Calculated properties

Q: What does G0W0@ωB97X-D3(BJ)//ωB97X-D3(BJ) give for gaseous PH(NMe2) (name: (dimethylamido)hydridophosphorus) (remark: not checked against measurements)?
A: The vertical ionization energy from occupied level 13 (counted from the HOMO, degenerate levels as one) is 19.0 eV, the vertical ionization energy from occupied level 14 (counted from the HOMO, degenerate levels as one) is 21.7 eV, the vertical ionization energy from occupied level 15 (counted from the HOMO, degenerate levels as one) is 21.8 eV, the vertical ionization energy from occupied level 16 (counted from the HOMO, degenerate levels as one) is 23.5 eV and the vertical ionization energy from occupied level 17 (counted from the HOMO, degenerate levels as one) is 28.5 eV.

Task: estimate the ωB97M-V/SMD//B3LYP-D4 with 12 explicit outer waters result for the uncharged aqueous species [Ca(C5H7O2)(OH)(H2O)3] (octahedral, singlet, ligand bound by 2 carbonyl O; ligand, in any protonation state: acetylacetonate).
Answer: net intrinsic atomic orbital charge of the outer-sphere water molecules -0.14 e

Q: What does rev-vdW-DF2 give for the reaction Ir(C2H4)2(Cp)* + O* → Ir(cyclo[CCHCHCHCH])(C2H4)2* + OH* on Ir(211) (remark: the barrier may be too low, as DFT didn't follow the whole path; the barrier may be far too high, as the path may not begin at the reactant's lowest pose)?
A: The C-H separation at the saddle point for the dissociating bond is 1.59 angstrom, the d(H–O) at the transition state for the incipient bond is 1.10 angstrom, the modulus of the imaginary harmonic frequency of the transition structure on a rigid slab is 473 cm⁻¹, the net Bader charge of the adsorbate at the transition state is -0.82 e and the ZPE correction to the forward barrier is -0.15 eV.

Task: estimate the HSE result for a Li–Au defect pair (Li_i–Au_Si) in diamond cubic silicon (charge -1, spin 1/2, about C1 symmetry, nucleus: Li with 1 Au at 2.44 Å and 9 Si at 2.47 to 2.78 Å, part of the defect, 2.71 Å from the atom with the most spin).
Answer: A(⁷Li) principal value (smallest in magnitude) -0.14 MHz, A(⁷Li) principal value (middle in magnitude) -1.24 MHz and A(⁷Li) principal value (largest in magnitude) -2.31 MHz

Q: What does HISS give for V_O defect in the interface region of a-SiO2 on a-InGaZnO4, interface model 2 (1.7 Å into the amorphous SiO2 from interface 1) (remark: one site in one model; a metastable level in HSE06; a nearby site is lower; a lower state of another sort isn't counted; includes a wider rearrangement of the stack; the same calculation in HSE06 missed its lab check)?
A: The +2/+1 CTL referenced to the VBM of amorphous InGaZnO4 is 2.99 eV.

Task: estimate the r²SCAN+rVV10 result for an anatase TiO2 supercell of 16 formula units with 1 Ti replaced by Lu and 1 H added interstitially (lowest arrangement found, stress-free, space group Pm) (remark: not checked against measurements; 4f levels left out).
Answer: O character of the VBM 0.96 and Ti contribution to the conduction band minimum 0.97

Task: estimate the binary-encounter-Bethe (BEB) theory on G0W0 levels//ωB97X-D3(BJ) result for gaseous MoCl5 (name: molybdenum pentachloride) (remark: not checked against measurements).
Answer: maximum total electron-impact ionization cross section 21.9 Å² and electron energy at the ionization cross section maximum 69 eV

Q: What does HSE give for a Ca-for-Si substitution (CaSi) in 4H-silicon carbide (4H polytype, charge 0, spin 1, on the quasi-cubic site of Si, about Cs symmetry, nucleus: Ca with 5 C at 2.23 to 2.89 Å, part of the defect, 2.24 Å from the atom with the most spin) (remark: rough, as it's sensitive to the k-mesh; the isotropic part lacks core polarization)?
A: The ⁴³Ca hyperfine tensor eigenvalue of smallest absolute value is -0.47 MHz, the ⁴³Ca principal hyperfine constant A_2 (middle in magnitude) is -11.2 MHz and the principal ⁴³Ca hyperfine coupling largest in magnitude is -15.0 MHz.

Q: What does HSE06-D3(BJ)//r²SCAN+rVV10 give for a neutral As atom on Si's site in H-covered 3C-SiC(001) 2×1 surface (1.52 nm² cell) (remark: r2SCAN+rVV10 missed its lab check; a carrier lies partly on the slab's underside; its electronic state is in doubt)?
A: The surface-layer segregation energy, referenced to the ninth layer, negative if favourable is -0.80 eV, the E_seg(9→3), inter-row site, negative = favourable is -0.03 eV, the ΔE(9→3) under a dimer row, negative when favorable is 0.10 eV and the E_seg (layer 9 → layer 1), with that site's H released as ½ H2(g), negative if favorable is -2.50 eV.

Task: estimate the r²SCAN ΔSCF on r²SCAN+rVV10 geometries result for a surface Ta atom (bonded to 5 N, and to Cl and Ti of the adsorbate; 0.5 Å below the adsorbate-free surface's top heavy atom; one of 2 alike) beside intact adsorbed TiCl4 on TaN(100) (cubic, clean, distorted) (coverage 0.65 per nm²) (remark: its lab check passed, but had no case like this; the thin slab distorts; the surface is metastable, as it has a lower form; the slab is probably too thin, so it may be 0.4 eV off; its calibration, in a metal, may not carry over).
Answer: Ta 4f7/2 binding energy (referenced to the Fermi level, calibrated to one measured line) 23.87 eV

Task: estimate the HISS result for an O vacancy near the interface of amorphous La2O3 on amorphous SiO2 (1.2 Å into the amorphous SiO2 from interface 1, total charge 0, reaction: Si-Si + HF → Si-F + H-Si) (remark: one path at one site in one model; may include a change elsewhere in the stack; the products have a lower arrangement; not checked against measurements).
Answer: reverse energy barrier 3.10 eV and ΔE = E_final − E_initial -1.39 eV

Task: estimate the HSE06 on r²SCAN+rVV10 geometries result for Hf0.25Zr0.75O2 + 3.12 at.% Ba (cation basis), orthorhombic Pbca, antipolar, with 1.56% of O sites empty to balance the dopant charge (stress-free, one quasi-random Zr24Hf7BaO63 cell) (remark: not checked against measurements).
Answer: calculated energy band gap (counting any defect levels) 5.4 eV

Task: estimate the r²SCAN+rVV10//rev-vdW-DF2 result for the reaction SiF2I* → SiF2* + I* on Si-terminated ZrSi2(021) (axes c < a < b) (remark: the same calculation in rev-vdW-DF2 missed its lab check).
Answer: E_a from the adsorbed reactant 0.43 eV

Task: estimate the finite-field PBEsol result for those unreacted O-H bonds that were held in place (6 per cell) around the step O-H* + SiMe3(NMe2) → O-SiMe3* + HNMe2 on hydroxylated α-Al2O3(1-102) with terminal and bridging OH densities of 4.1 and 4.1 nm⁻² (1.2 nm² cell) (remark: not checked against measurements; each bond is taken as a local mode).
Answer: ΣI_IR of their stretches (before the step, E ∥ surface normal) 421 km/mol

Task: estimate the transition-state theory on HSE06-D3(BJ)//r²SCAN+rVV10 result for the reaction O-SiHCl2* + NH3 → O-SiCl2(NH2)* + H2 (co-reactant's ligand exchange; following O-H* + SiHCl3 → O-SiHCl2* + HCl; the grafted Si is bonded to one O of the surface) on OH-terminated α-cristobalite SiO2(101) with 4.9 OH nm⁻² as single silanols (1.63 nm² cell) (remark: r2SCAN+rVV10 missed its lab check on barriers).
Answer: log_10 r for barrier crossing from the gas phase (r in s⁻¹ per unoccupied site, p = 1 Torr, T = 100 °C) -8.9, log_10 r for barrier crossing from the gas phase (r in s⁻¹ per unoccupied site, p = 1 Torr, T = 200 °C) -6.9, log_10 r for barrier crossing from the gas phase (r in s⁻¹ per unoccupied site, p = 1 Torr, T = 300 °C) -5.5, log_10 r for barrier crossing from the gas phase (r in s⁻¹ per unoccupied site, p = 1 Torr, T = 400 °C) -4.6, base-10 logarithm of the forward reaction rate constant (s⁻¹) from the adsorbed complex at 100 °C -5.9 and base-10 logarithm of the forward reaction rate constant (s⁻¹) from the adsorbed complex at 200 °C -2.1

Q: What does rev-vdW-DF2 give for the reaction Ru(PhEt)(chd)* → Ru(chd)* + PhEt* on Ru(10-15) precovered with 11.8 H per nm² (1.69 nm² cell, PhEt: ethylbenzene, chd: 1,3-cyclohexadiene) (remark: this method missed its lab check on clean surfaces' barriers; the barrier may be too high, as the path starts above the reactants' lowest state; the clean surface's value is doubtful)?
A: The transition-state energy relative to that on the clean surface, both referenced to the gas phase is 2.04 eV.